Simulation summary

scandium palladium silicide Sc6PdSi2 in P-62m, (10-10) surface plane, film 12.6 angstroms in thickness | r2SCAN | mean density of states in a window of roughly ±0.2 eV centred on E_F 1.257 states/eV per atom
indium gallium arsenide In6GaAs7 in Cm, Te dopant on an As site (site 3 of 7), substituted fraction x = 1/21 | LDA | calculated energy gap between occupied and unoccupied states 0.000 eV
magnesium ruthenium rhodium silicide MgRuRhSi in F-43m | SevenNet-l3i5 (machine-learned potential) (remark: without LO-TO splitting) | highest phonon wavenumber at q = 0 (without LO–TO splitting) 300 1/cm
Sc2Zr3Zn2 intermetallic in R3m, neutral Zr-on-Sc antisite (6-fold site), cell size N_atoms = 28 | r2SCAN | average displacement of first-nearest-neighbor atoms away from the defect site 0.002 angstrom | largest displacement of a host atom 0.063 angstrom
Ti2Ni intermetallic in Fd-3m | SOGGA11 | mean density of states in a window of roughly ±0.4 eV centred on E_F 1.518 states/eV per atom
Ti5S4 in I4/m | HSE12s | mean density of states in a window of roughly ±0.4 eV centred on E_F 0.542 states/eV per atom
In6P3AsSb2 in Pm, Si substituting for P (site 2 of 3), 1 in 6 | r2SCAN | a-axis length 7.627 angstrom | cell length b 4.284 angstrom | unit cell dimension c 10.74 angstrom | average distance from the dopant site to its 4 nearest neighbors 2.583 angstrom | atomic volume change ΔΩ/Ω_0 0.336 %
potassium sodium niobium selenide K2NaNbSe4 in I-42m, (100) surface plane, film 4.0 angstroms in thickness | LDA (remark: doubtful: it includes the strain energy of another functional's geometry) | surface energy σ 0.27 J m-2
barium titanium niobium oxide Ba2TiNbO6 in P4/mmm, neutral interstitial Nb, 30 atoms per supercell, pure elements as reference | LAK (remark: doubtful: it includes the strain energy of another functional's geometry) | E_form 8.56 eV
CrPdAgAu intermetallic in Pmmm | LDA (VWN) (remark: doubtful: it includes the strain energy of another functional's geometry) | energy of mixing ΔE_mix (reference states: CrPdAu2 and CrPdAg2, both in space group P4/mmm) -17.94 meV per atom
η-Fe5Si3, Rh dopant on a Si site, x_Rh = 8.33% | r2SCAN | mean density of states in a window of roughly ±0.4 eV centred on E_F 0.591 states/eV per atom | electron spin polarization in an energy window around E_F -50.45 % | total spin moment per cell 41.95 μB | maximum local spin moment 2.927 μB
Pt2Ni intermetallic in I41/amd, (001) surface plane, film 22.8 angstroms in thickness | vdW-DF-C09 (remark: doubtful: it includes the strain energy of another functional's geometry) | surface energy σ 2.89 J m-2
Po (polonium) in R-3m, (11-20) surface plane, film 11.9 angstroms in thickness | HSE12 (remark: doubtful) | mean density of states in a window of roughly ±0.2 eV centred on E_F 0.426 states/eV per atom
Pt5Al intermetallic in Cmmm, Co dopant on a Pt site (site 1 of 3), substituted fraction x = 1/30 | r2SCAN+rVV10 (remark: doubtful: it includes the strain energy of another functional's geometry) | energy of substitution -0.30 eV
RhPt2Sn4 intermetallic in R-3m, (10-11) surface plane, film 7.2 angstroms in thickness | mBEEF (remark: doubtful: it includes the strain energy of another functional's geometry) | surface energy σ 0.88 J m-2
CaLaBi6 intermetallic in P4/mmm, As dopant on a Bi site (next to 8 Bi and 4 Ca), substituted fraction x = 1/24 | r2SCAN+SOC | mean density of states in a window of roughly ±0.4 eV centred on E_F 0.576 states/eV per atom